Simulation summary

Compound; Case; Theory; Remark; Thermochemical threshold Eth(0 K) [eV]
dipolar dissociation (DD) channel e⁻ + ZrH3(SH) → H⁻ + [ZrH2(SH)]⁺ + e⁻ (gas phase); -; ωB97M-V//ωB97X-D3(BJ); not checked against measurements; 9.47
gas-phase ion-pair formation e⁻ + Rh(EtCp)(cod) → Rh(cod)⁺ + EtCp⁻ + e⁻; cod: 1,5-cyclooctadiene; B2GP-PLYP-D3(BJ)//ωB97X-D3(BJ); not checked against measurements; 8.57